Calculated properties

compound	space group	system	theory	remark	result
Ag3Au4La2	-	(001)-oriented slab, about 7 Å thick (on the ordered crystal's own axes)	DFT (LDA)	-	density of states within about 0.2 eV of the Fermi energy 0.515 states/eV per atom
AgAuMg2Ba	No. 107	(100) facet, 8.9 Å film	DFT (LDA)	-	density of states within about 0.2 eV of the Fermi energy 0.553 states/eV per atom
Al3Cu2NiHfSc2	No. 38	-	r2SCAN+rVV10	-	density of states within about 0.2 eV of the Fermi energy 0.442 states/eV per atom
Ru5Nb2Ti3	No. 123	-	HISS	-	density of states within about 0.2 eV of the Fermi energy 0.251 states/eV per atom
Ag2CaSr	No. 123	(110) facet, 10.6 Å film	DFT-r2SCAN	-	density of states within about 0.2 eV of the Fermi energy 0.707 states/eV per atom
PtSnGe	No. 216	(110) facet, 11.0 Å film	optB88-vdW	doubtful	density of states within about 0.2 eV of the Fermi energy 0.511 states/eV per atom
In6GaBi2	C2/m	(001) surface, 7.9 Å film	HISS	-	density of states within about 0.2 eV of the Fermi energy 0.366 states/eV per atom
Al4Cu3Co	No. 123	-	DFT-PBEsol	-	density of states within about 0.2 eV of the Fermi energy 0.328 states/eV per atom; spin polarization near the Fermi level -8.86 %; G_VRH 69.72 GPa; Young's modulus (Voigt–Reuss–Hill average) 179.9 GPa; elastic constant C11 208.7 GPa; elastic constant C12 112.7 GPa
Bi3Pt2Mg8	No. 65	(100) facet, 13.4 Å film	DFT-HSE06	-	density of states within about 0.2 eV of the Fermi energy 0.266 states/eV per atom
GaNiHf	No. 189	(10-10) facet, 11.8 Å film	r2SCAN+SOC	-	density of states within about 0.2 eV of the Fermi energy 0.525 states/eV per atom
Ga3NiMg2	No. 63	(010) facet, 8.5 Å film	DFT (LDA)	doubtful	density of states within about 0.2 eV of the Fermi energy 0.387 states/eV per atom
AlMn3V2	No. 123	(101) facet, 8.2 Å film	DFT-r2SCAN	doubtful	density of states within about 0.2 eV of the Fermi energy 0.589 states/eV per atom; spin polarization near the Fermi level 3.35 %; maximum site-projected spin moment 3.971 μB